Crystal & Space group & Case & Theory & Remark & Result \\
\hline
gas-phase dissociation TiCl4(thf)⁺ → TiCl4 + THF⁺ & - & thf: tetrahydrofuran & ωB97M-V//ωB97X-D3(BJ) & not checked against measurements & reaction energy for dissociation at 0 K 0.34 eV \\
HCOOH* → HCOO* + H* on Ru(0001) precovered with 0.6 cymene nm⁻² & - & 1.59 nm² cell, cymene: p-cymene & harmonic transition-state theory on RPBE//rev-vdW-DF2 & - & log10 of the rate constant of the forward reaction in s⁻¹ at 200 °C 11.4; log10 of the rate constant of the forward reaction in s⁻¹ at 300 °C 11.8; log10 of the rate constant of the forward reaction in s⁻¹ at 400 °C 12.0; log10 of the reverse rate coefficient in s⁻¹ per surface site at 300 °C, for unit coverages of the reacting species 4.0 \\
cubic GaAs & F$\bar{4}$3m & interstitial Zn at the full screw dislocation core, Burgers vector 1/2⟨110⟩, line along ⟨110⟩, core structure: glide set, reconstructed with a double period, one defect per 16.0 Å of line & dielectric-dependent r²SCAN hybrid on r²SCAN geometries & the same calculation in r2SCAN missed its lab check in Si & E$_{b}$ to the dislocation (E$_{b}$ > 0 attractive), E$_{F}$ at midgap, q$_{core}$ = 0, q$_{bulk}$ = +2 2.32 eV \\
a-In–Ga–Zn–O with cation ratio In:Ga:Zn = 2:3:1 & - & O atom (bonded to 2 In and 1 Ga; 3.56 Å from the defect) at an O vacancy with one H 2.9 Å away (charge -1; as H on metal; the missing O was bonded to 1 In and 2 Ga; the metals nearest to the vacant site are Ga at 1.4 Å, Ga at 1.6 Å, In at 2.2 Å, Ga at 2.8 Å and Ga at 3.5 Å) & LAK on r²SCAN geometries & such values missed their lab check; a learned potential made the glass; metals trap two of the electrons, and in HSE06 such forms are almost never as stable as charge +1 & C_Q(¹⁷O) 4.86 MHz \\
bare tetragonal SrTiO3(001), TiO2-ended & - & ordered monolayer of the amine C6H7N (R-NH2 → RNH2*, R = phenyl), 4.95 molecules per nm², 3 per cell & rev-vdW-DF2 & not every molecule is bonded to the surface & average number of molecule–surface bonds 0.67 per molecule; average N(molecule)–Ti(surface) bond distance 2.26 Å \\
baddeleyite-type HfO$_{2}$ & - & defect pair of Ba incorporated on the Hf sublattice and Zr incorporated on the Hf sublattice, charge -1, spin 1/2, about C1 symmetry, nucleus: O with 3 Hf at 2.05 to 2.12 Å, 2.66 Å from the atom with the most spin & DD-PBE0 on HSE06 geometries & this charge is never the stable one & isotropic part of the ¹⁷O hyperfine tensor -5.85 MHz; ¹⁷O anisotropic HFCC A$_{aniso}$ (A∥ = A$_{iso}$ + 2A_aniso) -4.11 MHz; ¹⁷O C$_{Q}$ -0.68 MHz; ∫(ρ↑ − ρ↓) dV over the atom's Voronoi cell 0.023 electrons \\
zinc-blende InP & F-43m & Mn on In's site, charge -1, spin 5/2, about Td symmetry, nucleus: P with 4 In at 2.55 to 2.57 Å, 6.43 Å from the atom with the most spin, mean of 12 alike & r²SCAN on HSE06 geometries & - & ∫(ρ↑ − ρ↓) dV over the atom's Voronoi cell 0.007 electrons \\
MgAl$_{2}$O$_{4}$ in non-crystalline form & - & one N2 molecule, at one cell's bottleneck, in a ring of 3 Al, 3 Mg and 6 O atoms, centred 1.55 Å from the nearest atom of the undisturbed glass, closest contact N to Mg 2.11 Å & r²SCAN+rVV10 & a learned potential made the glass; bonds of the glass change; a lower path may be missing & hop length 3.8 Å; largest net atomic displacement in the glass network on barrier crossing 0.9 Å; single-hop migration barrier from the shallower site (coarser settings) 1.81 eV; E$_{TS}$ − E(deeper site) for that single hop at coarser settings 2.19 eV \\